formula	symmetry	system	method	remark	result
tetragonal CdCoOS	P4/nmm	-	DFT-LDA	-	DOS near E_F (about ±0.2 eV) 0.846 states/eV per atom; spin polarization around the Fermi energy -37.29 %; maximum atom-resolved spin moment 0.688 μ_B
cubic V2WFe	Fm-3m	(110) face, 10.4 Å film	DFT-LDA	-	DOS near E_F (about ±0.2 eV) 0.959 states/eV per atom; spin polarization around the Fermi energy -5.12 %; maximum atom-resolved spin moment 1.257 μ_B
tetragonal VSiTe	P4/nmm	atomically thin sheet, 1 layer	r2SCAN+D3(BJ)	-	DOS near E_F (about ±0.2 eV) 0.560 states/eV per atom
rhombohedral Y4Pd2Ag	R-3m	(10-11) face, 12.6 Å film	BLYP	-	DOS near E_F (about ±0.2 eV) 0.867 states/eV per atom
hexagonal Hf4AuZnC2	P-6m2	-	r²SCAN	-	DOS near E_F (about ±0.2 eV) 0.521 states/eV per atom
orthorhombic Sc3FeC4	Immm	(010) face, 10.8 Å film	HSE	-	DOS near E_F (about ±0.2 eV) 0.222 states/eV per atom; spin polarization around the Fermi energy -0.88 %; maximum atom-resolved spin moment 3.051 μ_B
Fe4Co3	-	slab cut parallel to the (001) plane, about 10 Å thick ({100} on the underlying cubic axes), with Cr for the outermost Fe	MS-B86bl	-	DOS near E_F (about ±0.2 eV) 0.684 states/eV per atom; spin polarization around the Fermi energy 65.06 %; maximum atom-resolved spin moment 2.987 μ_B
cubic ZrCu2Zn	Fm-3m	(110) face, 6.5 Å film	r2SCAN+D3(BJ)	-	DOS near E_F (about ±0.2 eV) 0.629 states/eV per atom
tetragonal ScHfSn	P4/nmm	-	HSE	-	DOS near E_F (about ±0.2 eV) 0.416 states/eV per atom
Ir3Se2Te4	C2/m	(110) surface, 11.6 Å film	r²SCAN	-	DOS near E_F (about ±0.2 eV) 0.327 states/eV per atom
orthorhombic V3C	Cmcm	-	optB88-vdW	-	DOS near E_F (about ±0.2 eV) 0.534 states/eV per atom
tetragonal TaRu3Si2	P4/mmm	-	GGA-PBEsol	-	DOS near E_F (about ±0.2 eV) 0.516 states/eV per atom; Voigt–Reuss–Hill shear modulus 104.5 GPa; Hill Young's modulus E_H 278.4 GPa; stiffness matrix element C11 469.5 GPa; stiffness matrix element C12 154.9 GPa; stiffness matrix element C13 206.4 GPa
cubic HfRuSb	F-43m	-	r²SCAN	-	DOS near E_F (about ±0.2 eV) 1.159 states/eV per atom; Fermi-surface average of v_F 3.133 10⁵ m/s
TiPt2	-	slab cut parallel to the (010) plane, about 8 Å thick, with Ag for the outermost Pt	DFT-LDA	-	DOS near E_F (about ±0.2 eV) 1.000 states/eV per atom; spin polarization around the Fermi energy 1.57 %; maximum atom-resolved spin moment 0.337 μ_B
CaMg5Sn6	-	slab cut parallel to the (010) plane, about 14 Å thick ({110} on the underlying tetragonal axes), with Zn for the outermost Mg	GGA-PBEsol	doubtful	DOS near E_F (about ±0.2 eV) 0.420 states/eV per atom
orthorhombic MgNiIn	Pnma	(010) face, 4.3 Å film	r²SCAN	doubtful	DOS near E_F (about ±0.2 eV) 0.319 states/eV per atom